Simulation summary

HSE06 gives triclinic CuZn₃InS₅ (copper zinc indium sulfide) (P1, no. 1) a formation energy from the elements of -0.8 eV per atom. r2SCAN+rVV10 predicts that rhombohedral Rb₂LiGaF₆ (rubidium lithium gallium fluoride) (R-3m, no. 166) has a total magnetic moment per atom of 0.0 μB per atom. the study of a defect (r2SCAN+rVV10, along one configuration coordinate) predicts that a silver-on-magnesium substitution in cubic ordered Mg₀.₇₅Hg₀.₂₅Te (P-43m, no. 215) has a defect luminescence FWHM at 300 K of 0.24 eV and a total Huang-Rhys (HR) factor of the defect centre of 10.7. the study of a defect (r2SCAN, against HSE06's band edges) predicts that antisite silicon on the sulfur sublattice in monoclinic Ag₂CdSiTeS₃ (Cm, no. 8) has an E_f(defect) at E_F = (E_V + E_C)/2 for the most favorable chemical potentials of 1.90 eV.